Calculated properties

Q: What does PBEsol give for La$_{3}$Ca$_{3}$As$_{2}$PS$_{3}$ [Cm] (remark: doubtful)?
A: The direction-averaged optical dielectric constant is 9.975 and the directionally averaged long-wavelength refractive index is 3.158.